With r2SCAN, we obtain for a (012) slab of CoGa4Sr [Pmma] (treated as non-magnetic) a specific surface energy of 1.0 J/m2.

With r2SCAN, we obtain for the (110) surface of YMoN3 [C2/c] a specific surface energy of 1.2 J/m2.

With r2SCAN, we obtain for a (110) slab of AlCoGa4 [I4/mcm] (treated as non-magnetic) a specific surface energy of 1.0 J/m2.

With r2SCAN, we obtain for a (130) slab of O4RuTi [Cmmm] a specific surface energy of 1.2 J/m2.

Calculations on a (10-11) slab of GaHfRu [P-62m] with r2SCAN yield a specific surface energy of 2.3 J/m2.

In experiments on Cu (Fm-3m), the mean surface energy is 1.72 J/m² (at melting point). Calculations on a (111) slab of Cu with r2SCAN yield a specific surface energy of 1.6 J/m2.

With r2SCAN, we obtain for a (111) slab of B2MoNb2 [P4/mbm] a specific surface energy of 3.5 J/m2.

Calculations on a (110) slab of ZnZr2 [I4/mmm] with r2SCAN yield a specific surface energy of 1.7 J/m2.

Calculations on a (0001) slab of Br3La4Rh2 [P-3m1] with r2SCAN+D4 yield a specific surface energy of 0.1 J/m2.

Calculations on a (001) slab of SSeTl [C2] with r2SCAN+rVV10 yield a specific surface energy of 0.3 J/m2.

Calculations on the (010) surface of NaCa2OsO6 [P21] with r2SCAN yield a specific surface energy of 0.9 J/m2.

Calculations on a (310) slab of CoMn8 [I4/mmm] with r2SCAN yield a specific surface energy of 1.8 J/m2.

With r2SCAN+rVV10, we obtain for a (001) slab of BaCdSe2 [Pnma] a specific surface energy of 0.6 J/m2.

With r2SCAN, we obtain for a (11-20) slab of InO3Y [R-3] a specific surface energy of 1.3 J/m2.

With r2SCAN, we obtain for a (10-11) slab of Ag6O8Te [R-3] a specific surface energy of 0.5 J/m2.

Calculations on the (10-1) surface of BaTe4O9 [C2/c] with r2SCAN (remark: perhaps lowered by a distortion) yield a specific surface energy of 0.4 J/m2.

With r2SCAN, we obtain for a (213) slab of AgCuGeHgTe4 [I-4] a specific surface energy of 0.3 J/m2.

With r2SCAN, we obtain for a (10-11) slab of GaN2Sc3 [P6_3/mmc] a specific surface energy of 1.6 J/m2.

Calculations on a (0001) slab of Sb3Sc3Zr2 [P6_3/mcm] with r2SCAN+rVV10 yield a specific surface energy of 1.4 J/m2.

Calculations on a (21-30) slab of Ni5Y [P6/mmm] with r2SCAN yield a specific surface energy of 2.2 J/m2.

With r2SCAN+rVV10, we obtain for a (100) slab of Cd2Hg2Te5Zn [C2] a specific surface energy of 0.3 J/m2.

With r2SCAN+rVV10, we obtain for a (001) slab of Au2InMg7 [P4/mmm] a specific surface energy of 0.8 J/m2.

Calculations on a (11-21) slab of Al2Cu3Pd4 [P-3m1] with r2SCAN yield a specific surface energy of 1.8 J/m2.

With r2SCAN, we obtain for a (101) slab of NNd3Te3 [Pnma] a specific surface energy of 0.3 J/m2.